Simulation summary

[SevenNet-0 (machine-learned potential)] HfV₃Si₄Ge₄ (C222): bulk modulus B = 149 GPa